First-principles data

a-Ga-Zn-O (Ga:Zn = 2:1) containing an H_i defect, site-averaged by HSE06 (remark: a learned potential made the glass; probably too shallow; leaves out levels buried in the valence band, so may be too shallow) -> filled Kohn-Sham level of H relative to the conduction band minimum (charge -1) -2.69 eV